DFT results

Formula  Space group  Case  Functional  Remark  CQ(²⁵Mg) [MHz]  Integrated spin magnetization in the atom's Voronoi volume [electrons]
rock-salt magnesium oxide  -  Fe(Mg) center, charge +2, spin 2, about D4h symmetry, nucleus: Mg with 6 O at 2.05 to 2.16 Å, 3.01 Å from the atom with the most spin, mean of 8 alike  r2SCAN on HSE06 geometries  -  2.38  0.001
h-BN  P63/mmc  Mg on B's site next to interstitial H, at the measured lattice, charge -1, spin 1/2, about Cs symmetry, nucleus: Mg with 4 N at 1.95 to 2.25 Å and 1 H at 2.07 Å, part of the defect, 2.36 Å from the atom with the most spin  PBEsol on HSE06 geometries  this charge is never the stable one  15.8  0.166